Simulation summary

Crystal, Case, Functional, Remark, Hf 4f7/2 BE shift from the substrate signal [eV]
"hydroxylated monoclinic (-111) HfO2 with surface densities of 2.3 × 10¹⁴ cm⁻² terminal OH, 2.3 × 10¹⁴ cm⁻² bridging OH and 2.3 × 10¹⁴ cm⁻² H2O", "surface Hf atom (bonded to 6 O, and to N of the adsorbate; 1.9 Å below the adsorbate-free surface's top heavy atom) beside the adsorbed product of the step O-H* + SiH2(NEt2)2 → O-SiH2(NEt2)* + HNEt2, coverage 0.76 per nm²", PBEsol ΔSCF on r2SCAN+rVV10 geometries, "its lab check passed, but had no case like this; the product may have lower forms; less sure for a transition metal in a compound", 0.32